Simulation summary

| Compound | Symmetry | Method | Result | measured |
|---|---|---|---|---|
| monoclinic K$_{3}$NaCr$_{2}$O$_{8}$ | - | r²SCAN shifted to the HSE06 gap | refractive index at 589 nm for light polarized along a 1.89; index of refraction for b-polarized light (589 nm) 1.90; real part of the refractive index for E ∥ c at 589 nm 1.93 | K3NaCr2O8 (hexagonal, P-3m1): refractive index = 1.7278 (at 589 nm, in the basal plane), refractive index = 1.7361 (at 589 nm, along c) |
| KInSnCl6 | P312 | r²SCAN+rVV10 shifted to the HSE06 gap | n$_{o}$(589 nm) 1.88; real part of the refractive index for E ∥ c at 589 nm 1.83 | - |
| Li$_{3}$HoEr$_{2}$Se$_{6}$ | C2/m, #12 | r²SCAN shifted to the HSE06 gap | n(589 nm, E ⊥ ab) 2.52; index of refraction for b-polarized light (589 nm) 2.67; refractive index at 589 nm for light polarized along a 2.67 | - |
| BiAsSe$_{3}$ | P2$_{1}$/m, #11 | r²SCAN+rVV10 shifted to the HSE06 gap | real part of the refractive index at 589 nm with the electric field 7° off the a axis 3.84; index of refraction for b-polarized light (589 nm) 4.33; index of refraction at 589 nm almost perpendicular to the ab-plane 4.99 | - |
| AuS (gold monosulfide) | C2/m, #12 | r²SCAN+rVV10 shifted to the HSE06 gap | real part of the refractive index at 589 nm with the electric field 25° off the a axis 2.95; n at 589 nm along the indicatrix axis 39° from the crystallographic c axis 4.70; index of refraction for b-polarized light (589 nm) 5.22 | - |
| HgPdBr6 | C2/m | r²SCAN+rVV10 shifted to the HSE06 gap | index of refraction for b-polarized light (589 nm) 2.27; real part of the refractive index at 589 nm with the electric field 44° off the a axis 2.51; n at 589 nm along the indicatrix axis 24° from the crystallographic c axis 4.34 | - |
| TeO$_{3}$ (tellurium(VI) oxide) | Pnna, #52 | r²SCAN shifted to the HSE06 gap | refractive index at 589 nm for light polarized along a 2.00; index of refraction for b-polarized light (589 nm) 1.93; real part of the refractive index for E ∥ c at 589 nm 1.97 | - |
| Ca2CrRuO6 | P21/c | r²SCAN+U shifted to the HSE06 gap | RI at 589 nm (almost normal to the bc plane) 3.31; index of refraction for b-polarized light (589 nm) 3.36; n at 589 nm along the indicatrix axis 7° from the crystallographic c axis 3.37 | - |